[HISS] vacant O site near the boundary between non-crystalline Al₂O₃ and non-crystalline InGaZn₄O₇, at a depth of 5.0 Å in amorphous InGaZn₄O₇ from interface 2, with 1 Ga, 3 In and 1 Zn nearest neighbors (remark: one site in one model; a metastable level in HSE06; the glass itself may hold the carrier; the same calculation in HSE06 missed its lab check): +1/0 CTL referenced to the VBM of amorphous InGaZn₄O₇ = 2.85 eV
[DFT (r2SCAN)] In_Hf defect near the interface between amorphous HfO₂ and the amorphous InGaZn₄O₇ beneath it, d = 0.7 Å from interface 1 into a-HfO₂, local coordination 5 × O (remark: one site in one model; the same calculation in HSE06 missed its lab check): +1/-1 CTL referenced to the VBM of amorphous InGaZn₄O₇ = 0.59 eV